Calculated properties

Hf4TiN5 in I4/m, (110) surface, 5.0 Å film | r²SCAN+D3(BJ) | work function: 2.83 eV
ReWSe₄ in Pmmn, No. 59, 2D form, 1L | r²SCAN | work function: 4.38 eV
Cr₅V in Cmmm, No. 65, (010) surface, film 18.0 angstroms in thickness | r²SCAN+rVV10 | work function: 4.97 eV
PdZr₂H₂, (100)-oriented film, ~8 Å thick, outermost H replaced by F | HSE | work function: 3.52 eV